{"compound": "bare WC(0001), ending in W", "system": "recoil ejection of W from the surface, kick along the outward normal to the W atom, which has 3 W-C bonds to the surface and is outermost, 0.88 nm² cell at 0 K, one trajectory after a recoil of 13.21 eV", "method": "r2SCAN molecular dynamics", "restoring force on W at 15.29 fs [eV/Å]": 7.67, "restoring force on W at 30.88 fs [eV/Å]": 5.13, "restoring force on W at 49.08 fs [eV/Å]": 2.67, "restoring force on W at 72.47 fs [eV/Å]": 3.06, "restoring force on W at 98.46 fs [eV/Å]": 2.81, "restoring force on W at 129.66 fs [eV/Å]": 1.94}